| Formula | Space group | System | Method | Result |
|---|---|---|---|---|
| Ca₃N₈NaTa₄ | No. 166 | +1.5% uniaxial strain parallel to [112̄0] | r²SCAN | average volume per atom 12 Å^3/atom |
| MnPbSb2O8 | Cmmm | - | r²SCAN | formation enthalpy -1.5 eV atom⁻¹ |